## NaAgHgGeSSe3 in P1
AM05 results
volume per atom: 26.5 Å³ per atom

## Cr6S in P-31m
HSE06 results
volume per atom: 11.8 Å³ per atom

## NaLiHgSiSe4 in I-4
HISS results
longitudinal sound velocity vl (polycrystalline): 3.399 km s⁻¹
transverse sound velocity vt of the polycrystalline aggregate: 1.612 km s⁻¹
Debye temperature derived from elastic moduli: 182.8 K

## Pb4CdTeSe4 in I4/m
BEEF-vdW results
remark: doubtful: the cell and its end members may not have kept one structure
mixing energy relative to Pb4CdTe5 and Pb4CdSe5 in the I4/m structure: 9.647 meV per atom

## LiNaAlGaS4 in I-4
TM results
electron effective mass: 0.37 m_0

## Hg4S3Te in P-4m2
PBEsol results
lowest ω_opt(Γ) (< 0 if imaginary): 14.01 cm^-1
lattice thermal conductivity at 300 K, averaged over x, y and z: 0.573 W/m·K
phonon thermal conductivity κph in the plane normal to c at 300 K: 0.620 W/m·K
orientation-averaged phonon thermal conductivity at 300 K for isotopically pure material: 0.575 W/m·K

## Pd5Cu in P-62m
r²SCAN results
remark: doubtful
N(E) within ~0.2 eV of EF: 1.798 states/eV per atom

## In3Al4Sb7 in R3m
PBEsol results
volume per atom: 31.4 Å³ per atom

## Ca2ZnSSe2 in Cmc21
r²SCAN results
formation energy: -1.73 eV/atom

## La2NbAsO8 in I-4m2, +2% biaxial strain in the (100) plane, other dimensions held
MACE-MPA-0 (machine-learned potential) results
strain energy: 10.85 meV per atom
average in-plane normal stress (+ tensile, − compressive): 5.027 GPa

## Ba2ErSbO6 in Fm-3m
HSE06 results
remark: doubtful: the run may have ended in a false, metastable or unconverged electronic or spin state
N(E) within ~0.2 eV of EF: 0.663 states/eV per atom
electron spin polarization in an energy window around EF: -100 %

## Hf2SiPTe2 in P-4m2
rev-vdW-DF2 results
remark: without LO-TO splitting
ω_max(Γ): 368 cm^-1